Calculated properties

| Formula | Case | Method | Remark | E_seg relative to a substitutional site in bulk IrAl (negative if bound) [eV] |
|---|---|---|---|---|
| Σ3 (111)[1-10] symmetric tilt CSL boundary in CsCl-type IrAl with Ir substituted by Ag | solute at the most compressed Ir site of the GB, 1 atom per 0.62 nm² | r2SCAN | not checked against measurements | -0.25 |